PdSi2Ti2 (space group P4/mbm, tetragonal), neutral Si on the Pd site, 30 atoms per supercell / MS-B86bl / density of states within about 0.4 eV of the Fermi level 0.579 states/eV per atom
Mg2Rh5B4 (space group Fmmm), N substituting for B, 25% N / rev-vdW-DF2 / density of states within about 0.4 eV of the Fermi level 0.343 states/eV per atom
NbPd6Zn (space group P4/mmm), neutral Pd vacancy (next to 2 Nb, 8 Pd and 2 Zn), 32-atom cell / HSE06 / density of states within about 0.4 eV of the Fermi level 0.246 states/eV per atom
CrS6V2 (space group P-1, triclinic) / r²SCAN+D3(BJ) / density of states within about 0.4 eV of the Fermi level 0.339 states/eV per atom / spin polarisation near the Fermi level 72.01 % / largest spin moment on one atom 2.585 μB